Calculated properties

## the aqueous oxidation of the Si-Si bond of SiF3-Si(GeH3)3 (a cluster model of SiGe) by peracetic acid, 3 further explicit waters, etchant at 1 mol/L, multistep oxidation
r2SCAN-D4/SMD//B3LYP-D4 results
remark: this method missed its lab check
Gibbs energy of the reactant complex relative to the separated reactants (25 °C): 28.8 kJ/mol
Gibbs energy of the first transition state relative to the separated reactants (Si-O forms and H transfer, 25 °C): 33.2 kJ/mol
Gibbs energy of the intermediate relative to the separated reactants (adduct, 25 °C): 19.8 kJ/mol
Gibbs energy of the second transition state relative to the separated reactants (Si-O forms, Si-Si breaks, O-O breaks and H transfer, 25 °C): 8.3 kJ/mol
Gibbs energy of the product complex relative to the separated reactants (25 °C): -483.1 kJ/mol

## hafnium(IV) silicate (HfSiO4) (I4_1/amd, No. 141), Fe-for-Hf substitution (Fe_Hf), charge 0, spin 3, about C1 symmetry
PBEsol on HSE06 geometries results
remark: the ground state is unsure; not a gapped ground state in this method
net spin on all the Fe atoms: 4.12 electrons
net spin on all the Hf atoms: 0.00 electrons
net spin on all the O atoms: 1.85 electrons
net spin on all the Si atoms: 0.03 electrons

## fluorinated α-Al2O3(0001) with 10.2×10¹⁴ F/cm², ligand transfer F* + SiCl3(CH3) → Cl* + SiFCl2(CH3), which hands Cl to a top Al atom (originally bonded to 2 O and 2 F), 1.37 nm² cell
rev-vdW-DF2//r2SCAN+rVV10 results
remark: r2SCAN+rVV10 missed its lab check on barriers; a more strongly bound state lies off this path; the barrier may be largely the molecule's release from another site; the starting site has a lower form
overall barrier (largest rise from any state to a later one, desorption included): 0.53 eV

## gaseous Ta(OH)4Cl
ωB97X-D3(BJ) results
dipole moment: 1.00 D

## the reactant complex of the gas-phase ligand exchange PtCl2(CO)2 + Ga(CH3)3 → Pt(CH3)Cl(CO)2 + Ga(CH3)2Cl, singlet
ωB97X-D3(BJ) results
entropy at 298 K and 1 bar relative to the separated reactants: -167.1 J/(mol K)
total Hirshfeld charge on the first reactant's atoms: 0.25 e

## fluorinated wurtzite ZnO(10-10), with 11.9 F per nm², Cl atom (bonded to Si, and to Zn of the surface) of intact adsorbed SiMe3Cl, coverage 0.75 per nm²
HSE06 ΔSCF on r2SCAN+rVV10 geometries results
remark: its lab check passed, but had no case like this; the surface is metastable, as it has a lower form; at best metastable, as a reacted form is lower; a bond of the surface opens
core-level Cl 2p3/2 binding energy (from the vacuum level of the adsorbate-free surface, calibrated to one measured line): 206.79 eV

## aqueous Sc(OH)2(H2O)-OSc(OH)2(H2O) + F⁻ reaction (Sc–O cleavage, Sc2O3 cluster model), 3 further explicit waters, etchant at 1 mol/L, a path on which the metal first binds the new group
ωB97M-V/C-PCM//B3LYP-D4 results
remark: this method missed its lab check; the metal has fewer neighbors than in many solids, so may react far more easily than its film; the metal may hold too few waters; ωB97M-V's barriers on metals are below measured ones; forms with a further bridge, which can be much lower, were left out
Gibbs energy barrier at 25 °C (largest rise from the reactants or any minimum reached first): 31.9 kJ/mol
log10 of the Eyring rate per bond in s⁻¹ (25 °C, 1 mol/L of etchant): 7.2

## F-decorated V_N near the interface between Si3N4 and the polar GaN surfaces, 3.4 Å into the amorphous Si3N4 from interface 1, the Ga face, (0001), of GaN against Si3N4
DFT-r2SCAN results
remark: one site in one model; shallow levels aren't counted
stable charge with the Fermi level at the VBM of GaN: 2 e
stable charge with the Fermi level at the CBM of GaN: 0.00 e

## 2×1-reconstructed Ge(001), otherwise H-terminated, reaction Si2H5* + H* → SiH2* + SiH4(g) (elimination from an adsorbed fragment; the group's SiH3 leaves with the other site's H, and its Si atom bonds to that site) at neighbouring atoms of two dimers in one row (Ge-Si2H5 and Ge-H), 2.56 nm² cell
transition-state theory on HSE06-D3(BJ)//r2SCAN+rVV10 results
remark: not checked against measurements; a lower path may exist
log10 of the rate constant of crossing the barrier in s⁻¹ (300 °C): -7.6
log10 of the rate constant of crossing the barrier in s⁻¹ (400 °C): -4.4
log10 of the rate constant of crossing the barrier in s⁻¹ (500 °C): -2.0

## an extra Sn atom in amorphous Zr2Al2O7, charge +2, Fermi level at mid-gap, mean over cells' lowest sites
DFT-r2SCAN results
remark: not checked against measurements; a learned potential made the glass
solution energy (against bulk Sn): 1.00 eV
solution energy (against a free Sn atom): -2.13 eV

## polar orthorhombic (Pca21) Hf0.5Zr0.5O2 with Lu on 6.25% of the cation sites and compensating vacancies on 1.56% of the O sites, (111) film at 0% biaxial strain, one quasi-random Hf15Zr15Lu2O63 cell, uniform polarization reversal through the tetragonal structure
DFT (LDA) results
remark: not checked against measurements; probably an upper bound
switching barrier: 42.6 meV per formula unit

## reaction Hf(NH3)Cp2Cl2* → Hf(NH2)Cp2Cl2* + H* on Hf/N-terminated HfN(100)
harmonic transition-state theory on r2SCAN+rVV10//rev-vdW-DF2 results
remark: the same calculation in rev-vdW-DF2 missed its lab check on barriers; an adsorbate's ring lies on the surface, and has nearly left its metal; the barrier may be far too high, as the path may not begin at the reactant's lowest pose; only an estimate, as no saddle converged
log10 of the backward rate constant in s⁻¹ (300 °C, per site at unit coverages): -15.1

## bare bixbyite Sc2O3(111), reaction Sc* + TiF4(g) → [1 Ti in Sc's place, with 1 F adsorbed]* + ScF3(g) at a top Sc atom (originally bonded to 5 O), 1.67 nm² cell
HSE06-D3(BJ)//r2SCAN+rVV10 results
remark: not checked against measurements
reaction energy of the conversion: -0.11 eV

## sinoite (disilicon dinitride oxide), F-for-O substitution (F_O), net spin 1 μB at charge 0 and 0 μB at charge -1, in a metastable form at charge -1
DD-r2SCAN results
remark: one charge is never the lowest (negative U); such barriers missed their lab check, and real ones can be far lower
classical capture barrier from the configuration-coordinate curves (electron capture at charge 0): 0.17 eV
Marcus capture barrier (electron capture at charge 0): 0.15 eV

## zinc blende Al0.67Sc0.33N with P on 4.17% of the anion sites, stress-free, one quasi-random Al32Sc16P2N46 cell
DFT-PBEsol results
remark: not checked against measurements
energy relative to the wurtzite phase: 98.6 meV per formula unit

## TiBr4 adsorbed on Al-terminated Al3Ti(110) precovered with 7.1 CH3 per nm², 1.4 nm² cell
RPBE//rev-vdW-DF2 results
remark: the same calculation in rev-vdW-DF2 missed its lab check on clean surfaces; an adsorbed state may be short-lived; the layer has a lower arrangement that the search missed; the search may have missed a lower arrangement of the layer; the layer is metastable
adsorption energy (negative if bound): 0.22 eV

## wurtzite GaN with Ca on 12.5% of the cation sites and Ge on 12.5% of the cation sites, stress-free, one quasi-random Ga36Ca6Ge6N48 cell, uniform polarization reversal through the layered hexagonal structure
r2SCAN+rVV10 results
remark: this method missed its lab check; real films switch at far lower fields
intrinsic coercive field from the path's steepest slope (forward): 39.8 MV/cm
intrinsic coercive field from the path's steepest slope (backward): 39.9 MV/cm

## Mg/Ge co-doped zinc-blende GaN (4.17% Mg and 4.17% Ge, as fractions of cation sites), stress-free, one quasi-random Ga44Mg2Ge2N48 cell
DFT-PBEsol results
remark: not checked against measurements
energy relative to the wurtzite phase: 19.7 meV per formula unit

## gaseous HfPhCl3, name: trichloro(phenyl)hafnium
binary-encounter-Bethe (BEB) theory on G0W0 levels//ωB97X-D3(BJ) results
remark: not checked against measurements
electron-impact ionization rate coefficient (Maxwellian electrons, kT = 2 eV): 7e-16 m³/s
electron-impact ionization rate coefficient (Maxwellian electrons, kT = 3 eV): 5.9e-15 m³/s
electron-impact ionization rate coefficient (Maxwellian electrons, kT = 5 eV): 3.9e-14 m³/s
electron-impact ionization rate coefficient (Maxwellian electrons, kT = 10 eV): 2e-13 m³/s

## amorphous GaZnO_x (Ga/Zn = 1/5), O atom (bonded to 2 Ga and 1 Zn; 3.09 Å from the defect) at interstitial H (charge +1; as a hydroxyl; nearest metals Ga at 2.5 Å, Zn at 2.6 Å, Zn at 2.9 Å, Zn at 2.9 Å and Zn at 3.0 Å)
HSE06 on r2SCAN geometries results
remark: such values missed their lab check; a learned potential made the glass
quadrupole coupling C_Q of ¹⁷O: 4.84 MHz

## ordered In0.25Al0.75As (P-43m, No. 215), Li-for-In substitution (Li_In), an ordered alloy, with the pure elements as reservoirs
r2SCAN with HSE06 band edges results
remark: not checked against measurements
formation energy with Fermi level in mid gap: 0.69 eV
most stable charge with Fermi level in mid gap: -2 e

## RuF5* + B* → RuF4* + BF* over Ru(0001) at an B precoverage of 23.6 per nm², 1.02 nm² cell
RPBE//rev-vdW-DF2 results
remark: the layer has a lower arrangement that the search missed; the surface itself rearranges; the search may have missed a lower arrangement of the layer; only an estimate, as no saddle converged; the top lies below the separated reactants or products
energy of the transition state less that on the clean surface, both relative to the gas: -1.48 eV

## ordered Hf0.5Zr0.5O2 (Pc, No. 7), Sc-H pair (Sc_Hf–H_i), polar orthorhombic phase, Hf and Zr in alternate (001) planes, charge -1, spin 1/2, about C1 symmetry, nucleus: Sc with 7 O at 2.10 to 2.32 Å and 1 H at 2.36 Å, part of the defect, 3.77 Å from the atom with the most spin
PBEsol on HSE06 geometries results
remark: transition-metal guests' couplings missed their lab check; this charge is never the stable one
isotropic ⁴⁵Sc hyperfine coupling a: -2.99 MHz
axial ⁴⁵Sc hyperfine coupling b (A∥ = a + 2b): -0.45 MHz

## Ge_2Si≡Ge• near SiO2 on relaxed Si0.25Ge0.75(001), 0.5 Å into the Si0.25Ge0.75 from interface 2, total charge -1, reaction: Ge-H + H in a bond of the channel → bare Ge + H2
HISS + transition-state theory with a kT/h prefactor results
remark: one path at one site in one model; the bonds that change differ from those named; the products have a lower arrangement; the same calculation in HSE06 missed its lab check
log10 of the zero-point-corrected reverse rate per second (at 125 °C): 7.7
log10 of the zero-point-corrected reverse rate per second (at 400 °C): 10.1